First-principles data

When the gas-phase reaction Sb(NHMe)3 → Sb(NHMe)2 + NHMe is calculated with a collision-limit estimate on ωB97M(2)//PBE0-D3(BJ) (remark: not checked against measurements), the upper-bound log10 k(p→∞) at 200 °C, with k in s⁻¹ is -9.8, the upper-bound log10 k(p→∞) at 300 °C, with k in s⁻¹ is -4.7 and the upper-bound log10 k(p→∞) at 400 °C, with k in s⁻¹ is -1.2. We ran a collision-limit estimate on ωB97M-V//PBE0-D3(BJ) on the gas-phase reaction Hf(NH2)3(NMe2) → Hf(NH2)3 + NMe2 (remark: not checked against measurements; a structure keeps a stray imaginary mode) and found that its upper-bound log10 k(p→∞) at 200 °C, with k in s⁻¹ is -23.6, its upper-bound log10 k(p→∞) at 300 °C, with k in s⁻¹ is -16.1 and its upper-bound log10 k(p→∞) at 400 °C, with k in s⁻¹ is -10.9. We ran a collision-limit estimate on ωB97M-V//PBE0-D3(BJ) on the gas-phase reaction [Cu(NH2)]2 → 2 Cu(NH2) (remark: not checked against measurements) and found that its upper-bound log10 k(p→∞) at 200 °C, with k in s⁻¹ is -7.7, its upper-bound log10 k(p→∞) at 300 °C, with k in s⁻¹ is -3.2 and its upper-bound log10 k(p→∞) at 400 °C, with k in s⁻¹ is 0.0. When the gas-phase reaction NH2I → NH2 + I is calculated with a collision-limit estimate on PBE0-D3(BJ) (remark: not checked against measurements), the upper-bound log10 k(p→∞) at 200 °C, with k in s⁻¹ is -3.5, the upper-bound log10 k(p→∞) at 300 °C, with k in s⁻¹ is -0.1 and the upper-bound log10 k(p→∞) at 400 °C, with k in s⁻¹ is 2.3. When the gas-phase reaction InCl2(OH) → InCl(OH) + Cl is calculated with a collision-limit estimate on ωB97M(2)//PBE0-D3(BJ) (remark: not checked against measurements), the upper-bound log10 k(p→∞) at 200 °C, with k in s⁻¹ is -23.4, the upper-bound log10 k(p→∞) at 300 °C, with k in s⁻¹ is -16.4 and the upper-bound log10 k(p→∞) at 400 °C, with k in s⁻¹ is -11.4. We ran a collision-limit estimate on CCSD(T)//PBE0-D3(BJ) on the gas-phase reaction IrCl(CO)2 → Ir(CO)2 + Cl (remark: not checked against measurements; spin-orbit coupling is treated only roughly) and found that its upper-bound log10 k(p→∞) at 200 °C, with k in s⁻¹ is -25.5, its upper-bound log10 k(p→∞) at 300 °C, with k in s⁻¹ is -18.3 and its upper-bound log10 k(p→∞) at 400 °C, with k in s⁻¹ is -13.2. When the gas-phase reaction Y(C5Me5)3 → Y(C5Me5)2 + C5Me5 is calculated with a collision-limit estimate on ωB97M-V//PBE0-D3(BJ) (remark: not checked against measurements), the upper-bound log10 k(p→∞) at 200 °C, with k in s⁻¹ is -2.7, the upper-bound log10 k(p→∞) at 300 °C, with k in s⁻¹ is 1.9 and the upper-bound log10 k(p→∞) at 400 °C, with k in s⁻¹ is 5.2. We ran a collision-limit estimate on ωB97M(2)//PBE0-D3(BJ) on the gas-phase reaction BiH2(OiPr) → BiH2 + OiPr (remark: not checked against measurements) and found that its upper-bound log10 k(p→∞) at 200 °C, with k in s⁻¹ is -8.2, its upper-bound log10 k(p→∞) at 300 °C, with k in s⁻¹ is -3.6 and its upper-bound log10 k(p→∞) at 400 °C, with k in s⁻¹ is -0.4.